DFT results

transition-state theory on r²SCAN+rVV10 gives dicarbonyl(methylcyclopentadienyl)(nitrosyl)molybdenum adsorbed on a full inhibitor layer of acetylacetone (enol) (bound by Hacac → C5H7O2* + ½ H2; 3.4 per nm²), less one molecule per cell, on bare TiN(100) (1.78 nm² cell, gas at 10 Pa) (remark: not checked against measurements; it binds more strongly between the inhibitors; with estimated vibrations) a lg θeq for molecular adsorption at 250 °C, with no reactions considered of -9.2.
transition-state theory on rev-vdW-DF2//r²SCAN+rVV10 gives tetrakis(tert-butoxo)hafnium adsorbed on a full inhibitor layer of acetic acid (bound by AcOH → C2H3O2* + ½ H2; 6.7 per nm²), less one molecule per cell, on bare Cu(111) slab (1.48 nm² cell, gas at 10 Pa) (remark: not checked against measurements; with estimated vibrations) a lg θeq for molecular adsorption at 250 °C, with no reactions considered of -11.8.
transition-state theory on optB88-vdW//r²SCAN+rVV10 predicts that tetraisopropoxohafnium adsorbed on a full inhibitor layer of bis(dimethylamino)dimethylsilane (bound by SiMe2(NMe2)2 → SiC4H12N* + C2H6N*; 1.3 per nm²) on bare W(110) (1.48 nm² cell, gas at 10 Pa) (remark: not checked against measurements; with estimated vibrations) has a lg θeq for molecular adsorption at 250 °C, with no reactions considered of -5.3.
transition-state theory on HSE06-D3(BJ)//r²SCAN+rVV10 predicts that MoCl5 adsorbed on a full inhibitor layer of (dimethylamino)trimethylsilane (bound by SiMe3(NMe2) + H* → SiC3H9* + C2H7N; 2.7 per nm²) on non-crystalline Al2O3 with 7.2 surface OH groups per square nanometer (1.11 nm² cell, gas at 10 Pa) (remark: not checked against measurements; one patch of a glass that a learned potential made; the slab has a lower form; with estimated vibrations) has a lg θeq for molecular adsorption at 400 °C, with no reactions considered of -7.3.
transition-state theory on r²SCAN+rVV10 gives (dimethylamino)trimethylsilane adsorbed on SiO2(101) (α-cristobalite, 4.9 Si-H/nm²) (1.63 nm² cell, gas at 10 Pa) (remark: not checked against measurements) a lg θeq for molecular adsorption at 250 °C, with no reactions considered of -9.6.
transition-state theory on optB88-vdW//r²SCAN+rVV10 predicts that trimethylaluminium adsorbed on amorphous Si3N4 with 4.3 NH2 and 4.3 NH per nm² (1.16 nm² cell, gas at 10 Pa) (remark: not checked against measurements; one patch of a glass that a learned potential made; the slab has a lower form) has a lg θeq for molecular adsorption at 250 °C, with no reactions considered of -0.3.
transition-state theory on rev-vdW-DF2//r²SCAN+rVV10 gives tricarbonyl(trimethylenemethane)ruthenium adsorbed on a full inhibitor layer of ethanol (bound by EtOH → C2H5O* + ½ H2; 5.7 per nm²) on bare Ru(0001) slab (1.57 nm² cell, gas at 10 Pa) (remark: not checked against measurements; it binds more strongly between the inhibitors; rates may be too high at low temperature; with estimated vibrations) a lg θeq for molecular adsorption at 250 °C, with no reactions considered of -10.9.
transition-state theory on rev-vdW-DF2//r²SCAN+rVV10 gives bis(ethylcyclopentadienyl)ruthenium adsorbed on a full inhibitor layer of trimethoxy(propyl)silane (bound by Si(nPr)(OMe)3 + H* → SiC5H13O2* + CH4O; 2.5 per nm²) on non-crystalline HfO2 with 6.7 surface OH groups per square nanometer (1.19 nm² cell, gas at 10 Pa) (remark: not checked against measurements; one patch of a glass that a learned potential made; with estimated vibrations) a lg θeq for molecular adsorption at 250 °C, with no reactions considered of -9.1.
transition-state theory on rev-vdW-DF2//r²SCAN+rVV10 predicts that diethyl disulfide adsorbed on bare Mo(110) slab (1.12 nm² cell, gas at 10 Pa) (remark: this method missed its lab check on desorption) has a lg θeq for molecular adsorption at 250 °C, with no reactions considered of 0.0.